Q: What does PBE give for Mg2SO (P4/mmm) (+1% biaxial strain in the (001) plane)?
A: The calculated lowest direct bandgap is 2.985 eV.